AuPt<sub>2</sub>Ba (R-3m, no. 166) was studied in r²SCAN, where its density equals 11.83 g/cm³, its energy above competing phases equals 72 meV/atom, its cohesive energy equals 4.82 eV/atom and its states at Fermi level equals 0.52 per eV per atom.